According to DFT-PBEsol, CsCu2Br3 [Cmcm] (+1% uniaxial strain along [010], other dimensions held) has a hole mass (harmonic mean over directions) of 1.644 m_e, an energy relative to the unstrained cell of 0.079 meV/atom and a uniaxial stress, positive in tension of 0.139 GPa.
At the optB88-vdW level, rock-salt KCl [Fm-3m] shows a hole mass (harmonic mean over directions) of 1.579 m_e.
According to mBJ, hafnium zirconate [P4/mmm, No. 123] (at a pressure of 2 GPa) (remark: doubtful) has a hole mass (harmonic mean over directions) of 0.771 m_e.
At the DFT (LDA) level, GeC5 [P3m1] (+2.4% biaxial strain in the (0001) plane) shows a hole mass (harmonic mean over directions) of 0.447 m_e, an energy relative to the unstrained cell of 19.47 meV/atom and a mean in-plane stress, positive in tension of 16.75 GPa.
At the DFT-PBE level, LaScTa2S8 [Cm] (remark: doubtful) shows a hole mass (harmonic mean over directions) of 2.403 m_e.
According to GFN1-xTB (tight binding), W3MoS4Se4 [Cm] has a hole mass (harmonic mean over directions) of 0.767 m_e.
At the DFT-r2SCAN level, Sr2HfTiO6 [P4/mmm, No. 123] (under uniaxial strain of -1% in the [100] direction) shows a hole mass (harmonic mean over directions) of 1.242 m_e, an energy relative to the unstrained cell of 1.200 meV/atom and a uniaxial stress, positive in tension of -2.795 GPa.
At the DFT-PBEsol level, ZrSi2O6 [C222, No. 21] (-3% (100) biaxial strain) (remark: doubtful) shows a hole mass (harmonic mean over directions) of 2.259 m_e.
According to mBJ, lanthanum yttriate [C2/m, No. 12] (-1% (001) biaxial strain) (remark: doubtful) has a hole mass (harmonic mean over directions) of 2.323 m_e.
At the WC level, silicon dioxide [Ima2, No. 46] (remark: doubtful) shows a hole mass (harmonic mean over directions) of 3.528 m_e.
At the DFT-PBE level, ZnCdSe2 [P3m1, No. 156] (+3.6% (0001) biaxial strain) shows a hole mass (harmonic mean over directions) of 0.194 m_e, an energy relative to the unstrained cell of 17.55 meV/atom and a mean in-plane stress, positive in tension of 2.891 GPa.
At the mBJ level, NiSnI6 [R3, No. 146] (remark: doubtful) shows a hole mass (harmonic mean over directions) of 0.910 m_e.
At the mBJ level, Pb2ZrSnS6 [Cm, No. 8] (remark: doubtful) shows a hole mass (harmonic mean over directions) of 1.490 m_e.
According to DFT-PBE, GeSiS4 [I-4, No. 82] (under uniaxial strain of +1.2% in the [110] direction) (remark: doubtful) has a hole mass (harmonic mean over directions) of 1.333 m_e.
At the DFT-PBE level, BaSr2MgSn2O8 [P-3m1, No. 164] (remark: doubtful) shows a hole mass (harmonic mean over directions) of 1.823 m_e.
At the DFT-PBEsol level, KLaHf2O6 [Pmm2, No. 25] (remark: doubtful) shows a hole mass (harmonic mean over directions) of 1.841 m_e.
According to rev-vdW-DF2, GeSnBr2I2 [R3m, No. 160] (under uniaxial strain of -1.2% in the [1-100] direction) (remark: doubtful) has a hole mass (harmonic mean over directions) of 1.902 m_e.
At the DFT-PBE level, Sc2AlGaO6 [Cm, No. 8] (-1.2% (010) biaxial strain) (remark: doubtful) shows a hole mass (harmonic mean over directions) of 1.799 m_e.
According to DFT-PBEsol, SnSi3Ge4 [P-43m, No. 215] (remark: doubtful: the gap is so narrow that the bands may be inverted) has a hole mass (harmonic mean over directions) of 0.107 m_e.
At the DFT-PBE level, Hf3Si3N8 [R-3m, No. 166] shows a hole mass (harmonic mean over directions) of 0.674 m_e.
At the PBE+D3(BJ) level, InGaSe2 [P-6m2, No. 187] shows a hole mass (harmonic mean over directions) of 0.163 m_e.
According to DFT-PBE, an atomically thin sheet of AlPN2 (remark: doubtful) has a hole mass (harmonic mean over directions) of 2.154 m_e.
According to DFT-r2SCAN, magnesium zirconium trioxide [Pm-3m, No. 221] (remark: doubtful) has a hole mass (harmonic mean over directions) of 1.553 m_e.
At the DFT-r2SCAN level, YScIn2N4 [Pm, No. 6] (-1.5% (001) biaxial strain) shows a hole mass (harmonic mean over directions) of 0.613 m_e, an energy relative to the unstrained cell of 8.074 meV/atom and a mean in-plane stress, positive in tension of -6.568 GPa.
At the BLYP level, hieratite (potassium silicofluoride) (under uniaxial strain of +0.8% in the [001] direction) (remark: doubtful) shows a hole mass (harmonic mean over directions) of 5.284 m_e.
According to DFT-PBE, Pb2SnTiO6 [R3m, No. 160] (under uniaxial strain of +0.8% in the [0001] direction) has a hole mass (harmonic mean over directions) of 0.915 m_e, an energy relative to the unstrained cell of 0.397 meV/atom and a uniaxial stress, positive in tension of 1.348 GPa.
At the DFT-PBE level, sodium bromide [Pm-3m, No. 221] shows a hole mass (harmonic mean over directions) of 1.039 m_e.
According to LAK, Hf2Zr3O10 [R-3m, No. 166] (under uniaxial strain of -3% in the [0001] direction) has a hole mass (harmonic mean over directions) of 0.726 m_e.
At the RPBE level, Sr2SbF [P4/mmm] shows a hole mass (harmonic mean over directions) of 0.121 m_e, a shear modulus (Hill average) of 24.50 GPa, a Young's modulus (Hill average) of 60.27 GPa, an elastic constant C11 of 70.60 GPa and an elastic constant C12 of 33.94 GPa.
According to DFT-PBE, In3Al2GaP3As3 [Cm] (-3% uniaxial strain along [001]) has a hole mass (harmonic mean over directions) of 0.176 m_e, an energy relative to the unstrained cell of 6.611 meV/atom and a uniaxial stress, positive in tension of -2.803 GPa.
At the DFT-r2SCAN level, BaSrHf2O6 [Fm-3m, No. 225] shows a hole mass (harmonic mean over directions) of 1.253 m_e.
According to PBEsol+D3(BJ), GeO2 [C2/c] (-0.5% biaxial strain in the (001) plane) (remark: doubtful) has a hole mass (harmonic mean over directions) of 5.284 m_e.